Task: estimate the optB88-vdW on rev-vdW-DF2 geometries result for an ordered monolayer of the phosphonic acid C4H11O3P (R-PO(OH)2 → RPO3H* + H*, R = butyl, H* on a surface anion) on clean β-Ga2O3(010) (molecules packed at 4.37 per nm², 3 to a cell) (remark: this kind of calculation missed its lab check; such changes were mostly too negative; protons moved, so the layer isn't quite the equation's product).
Answer: ΔΦ (vacuum level shift, no band bending) -1.20 eV

Task: estimate the G0W0@ωB97X-D3(BJ)//ωB97X-D3(BJ) result for gaseous Ti(NMe2)4 (name: tetrakis(dimethylamido)titanium (TDMAT)) (remark: not checked against measurements).
Answer: binding energy of occupied level 13, counted from the highest, with levels of like energy grouped 22.5 eV and binding energy of occupied level 14, counted from the highest, with levels of like energy grouped 26.7 eV

Q: What does r2SCAN-D4//ωB97X-D3(BJ) give for gaseous SbMe2(NEt2) (name: (diethylamido)dimethylantimony) (remark: not checked against measurements)?
A: The vertical ionisation energy (VIE) is 7.32 eV and the adiabatic ionization potential is 6.79 eV.

Task: estimate the DD-PBE0 on HSE06 geometries result for a W–Y defect pair (W_{Hf}–Y_{Hf}) in monoclinic HfO2 (charge 0, spin 1/2, about C1 symmetry, nucleus: Hf with 7 O at 2.04 to 2.23 Å, 3.4 Å from the atom with the most spin) (remark: hardly checked against measurements for such a metal; the isotropic part lacks core polarization).
Answer: A_iso(¹⁷⁷Hf) 27.2 MHz and ¹⁷⁷Hf anisotropic hyperfine parameter b (A∥ = a + 2b) 0.97 MHz